Computed values

[HSE12s] TiCl3 (C2/c), ultrathin sheet, 1 layer (remark: doubtful: this k-mesh is coarse for a metal): electron affinity = 4.37 eV
[HSE06] ZnSb2 (P4_32_12), (100) surface, 8.9 Å film: electron affinity = 3.85 eV